Calculated properties

Formula; Space group; System; Functional; Remark; net spin within the atom's Voronoi cell [electrons]
HfO2 (hafnium oxide); Pca2_1, No. 29; carbon replacing oxygen next to fluorine replacing oxygen (CO–FO), charge +2, spin 1/2, on the O site with 3 Hf at a mean 2.10 Å and the O site with 3 Hf at a mean 2.10 Å, about C1 symmetry, nucleus: Hf with 6 O at 2.09 to 2.30 Å and 1 C at 2.23 Å, 2.23 Å from the atom with the most spin; DD-PBE0 on HSE06 geometries; the electron may be partly the host's own; 0.043